First-principles data

formula	functional	remark	result
Fm-3m CaSe(100) on F-43m LiAlSi(100)	r²SCAN+rVV10 with HSE06 band edges	-	valence-band edge of CaSe above that of LiAlSi -2.20 eV; conduction-band edge of CaSe above that of LiAlSi 0.18 eV
I-42d ZnGeAs2(110) on P-1 Ca2V2O7(001)	r²SCAN+rVV10 with HSE06 band edges	-	valence-band edge of ZnGeAs₂ above that of Ca₂V₂O₇ 3.69 eV; conduction-band edge of ZnGeAs₂ above that of Ca₂V₂O₇ 0.20 eV
film of I4̄2d CuGaS₂(101) on Fm3̄m SrF₂(110)	r²SCAN+rVV10 with HSE06 band edges	-	valence-band edge of CuGaS₂ above that of SrF₂ 4.30 eV; conduction-band edge of CuGaS₂ above that of SrF₂ -2.59 eV
film of F4̄3m GaP(110) on Cmc2₁ Rb₂S₃(100)	r²SCAN+rVV10 with HSE06 band edges	-	valence-band edge of GaP above that of Rb₂S₃ 0.72 eV; conduction-band edge of GaP above that of Rb₂S₃ 0.54 eV
film of P4/nmm LaCuOS(101) on R3̄m CaGa₂As₂(101̄4)	r²SCAN+rVV10 with HSE06 band edges	-	valence-band edge of LaCuOS above that of CaGa₂As₂ -2.05 eV; conduction-band edge of LaCuOS above that of CaGa₂As₂ 0.40 eV
film of I4̄2d CuInSe₂(110) on I4̄2d CdGeAs₂(110)	r²SCAN+rVV10 with dielectric-dependent hybrid r²SCAN band edges	not checked against measurements	valence-band edge of CuInSe₂ above that of CdGeAs₂ -0.28 eV; conduction-band edge of CuInSe₂ above that of CdGeAs₂ 0.04 eV
film of P4₂/mnm SnO₂(110) on P6₃mc CdSe(101̄0)	r²SCAN+rVV10 with HSE06 band edges	-	valence-band edge of SnO₂ above that of CdSe -1.93 eV; conduction-band edge of SnO₂ above that of CdSe -0.54 eV
film of P4̄m2 CdZnTe₂(100) [zincblende (110)] on P2₁/c SrBiO₃(101̄)	r²SCAN+rVV10 with HSE06 band edges	-	valence-band edge of CdZnTe₂ above that of SrBiO₃ 0.24 eV; conduction-band edge of CdZnTe₂ above that of SrBiO₃ 0.68 eV